Simulation summary

| Crystal | Space group | Method | Remark | Formation energy [eV atom⁻¹] | measured |
|---|---|---|---|---|---|
| TiMo2TaS8 | P3m1 | PBE+D3(BJ) | - | -1.11 | - |
| cubic spinel In2CdO4 | - | TPSS | doubtful: it includes the strain energy of another functional's geometry | -1.49 | - |
| Pd4GeSi3 | Pm, monoclinic | r2SCAN+rVV10 | doubtful: it includes the strain energy of another functional's geometry | -0.49 | - |
| CuCl2 | P4/mmm, tetragonal | PBE+D3 | doubtful: it includes the strain energy of another functional's geometry | -0.30 | CuCl2 (C2/m): formation enthalpy = -220.1 kJ/mol (298 K) |